Computed values

Task: estimate the PBEsol result for Ni3Sn4 (C2/m, No. 12) (Ni3Sn4-type structure, axes b < c < a, β = 105°, in shear on (100) along [010], other stresses relaxed).
Answer: true shear stress (at 21% shear strain) 9.19 GPa, true shear stress (at 24.5% shear strain) 9.51 GPa, true shear stress (at 25.4% shear strain) 9.48 GPa, true shear stress (at 26.2% shear strain) 9.12 GPa and true shear stress (at 28% shear strain) 5.33 GPa

Q: What does r2SCAN give for a nearest-neighbor P_N–P_N pair in GaN (charge +2, Cs symmetry, local vibrational mode: the 4th highest of 4, in a phonon gap)?
A: The share of the mode's kinetic energy (on a P 2.33 Å from the defect's P) is 0.46, the share of the mode's kinetic energy (on the defect's P) is 0.37, the share of the mode's kinetic energy (on a Ga 2.26 Å from the defect's P) is 0.04, the share of the mode's kinetic energy (on a Ga 2.25 Å from the defect's P) is 0.03, the share of the mode's kinetic energy (on a nearby Ga) is 0.02 and the angle of the motion from the c axis (for the defect's P) is 44 degrees.

Q: What does dielectric-dependent r²SCAN hybrid on r²SCAN geometries give for Cd on Zn's site at the threading screw (c-type) dislocation in ZnO (P6_3mc, No. 186) (b = [0001], line direction [0001], lowest-energy core found, one defect every 10.4 Å along the line) (remark: the same calculation in r2SCAN missed its lab check in Si)?
A: The binding energy to the dislocation (positive if they attract, charge 0) is 1.20 eV.

Task: estimate the r2SCAN result for a Ga atom (neighbours O at 1.83, 1.84 and 1.85 Å; H at 1.68 Å; nearest metal In at 2.89 Å; 1.68 Å from the defect) at an O vacancy holding two H (charge +2; as one H on metal and a hydroxyl; the missing O was bonded to 2 In and 1 Ga; nearest metals Ga at 1.8 Å, In at 2.0 Å, In at 2.3 Å, In at 3.2 Å and In at 3.5 Å) in non-crystalline In–Ga–Zn oxide with [In]:[Ga]:[Zn] = 10:1:1 (remark: such values missed their lab check; a learned potential made the glass).
Answer: quadrupole coupling C_Q of ⁷¹Ga 19.5 MHz and field-gradient asymmetry η 0.86

Task: estimate the HSE06//r²SCAN+rVV10 result for Bi/α-Al2O3(0001) (single adatom, clean surface) (remark: the same calculation in r2SCAN+rVV10 missed its lab check on barriers).
Answer: hopping diffusion barrier in the easiest direction 0.422 eV

Task: estimate the HSE06 result for the Co_Ge defect in alpha-quartz GeO2 (remark: this method missed its lab check on levels).
Answer: emission width at 300 K (electron capture at charge 0) 0.71 eV

Q: What does r²SCAN+rVV10 on rescaled rev-vdW-DF2 geometries give for Sc in place of one Ni atom 4.4 Å below the Ni-terminated δ-Ni2Si(100) surface (axes b < a < c) (remark: the same calculation in rev-vdW-DF2 missed its lab check on pure metals; the clean slab may be magnetic)?
A: The substitution energy (Sc taken from solid Sc, Ni returned to ferromagnetic solid Ni) is 0.43 eV.

Q: What does HSE06-D3(BJ)//r²SCAN+rVV10 give for the ligand transfer F* + AlCl2(CH3) → Cl* + AlFCl(CH3), which hands Cl to a top Zr atom (originally bonded to 5 F and 3 O) on fluorinated m-ZrO2(-111), F areal density 18.0 × 10¹⁴ cm⁻² (1.33 nm² surface cell) (remark: r2SCAN+rVV10 missed its lab check on barriers; a higher saddle may lie on the way; the barrier may be largely the molecule's release from another site; the starting site has a lower form; the surface is metastable, as it has a lower form)?
A: The activation barrier (from the adsorbed state) is 0.57 eV, the transition-state energy (relative to the separated reactants) is -1.01 eV and the reverse barrier (from the adsorbed products) is 0.53 eV.

Task: estimate the HISS result for a normal Si-Si bond with an extra H atom near the interface of SiO2 on the (001) face of Si0.5Ge0.5 strained to Si (distance from interface 1 into the Si0.5Ge0.5: 1.6 Å) (remark: one site in one model; not checked against measurements).
Answer: passivation reaction energy (negative if exothermic) exchanging atoms with H2 molecules (Fermi level at mid-gap of Si0.5Ge0.5) 1.27 eV

Task: estimate the HSE06 on r²SCAN geometries result for a Zn atom (neighbours O at 1.94, 1.98 and 1.99 Å; H at 1.67 Å; nearest metal Zn at 2.98 Å; 1.67 Å from the defect) at an O vacancy holding one H (charge -1; as H on metal; the missing O was bonded to 3 In and 1 Zn; nearest metals In at 2.2 Å, In at 2.2 Å, Zn at 2.3 Å, In at 2.3 Å and In at 3.1 Å) in amorphous indium zinc oxide with an atomic In:Zn ratio of 1:2 (remark: such values missed their lab check; a learned potential made the glass; it may ionize in a larger cell; metals trap two of the electrons, and in HSE06 such forms are almost never as stable as charge +1).
Answer: quadrupole coupling C_Q of ⁶⁷Zn 24.6 MHz and field-gradient asymmetry η 0.37

Task: estimate the r²SCAN-D4/SMD//B3LYP-D4 result for the aqueous oxidation of the Si-Si bond of SiF3-SiF3 (a cluster model of silicon) by peracetic acid (microsolvated by 3 additional H2O, c(etchant) = 1 mol/L, oxidation in multiple steps) (remark: this method missed its lab check).
Answer: Gibbs energy of the fourth intermediate relative to the separated reactants (with the bond whole, 25 °C) -26.9 kJ/mol, Gibbs energy of the fifth transition state relative to the separated reactants (2 Si-O bonds form, Si-Si breaks and O-O breaks, 25 °C) -42.8 kJ/mol and Gibbs energy of the product complex relative to the separated reactants (25 °C) -587.7 kJ/mol

Q: What does r2SCAN give for Al diffusion along the Σ3(112)[1-10] symmetric tilt GB in bcc Mo (remark: this method missed its lab check)?
A: The migration barrier of the pair of substitutional Al and a vacancy on Mo sites (along [1-10]) is 1.51 eV and the migration barrier of the pair of substitutional Al and a vacancy on Mo sites (along [11-1]) is 1.28 eV.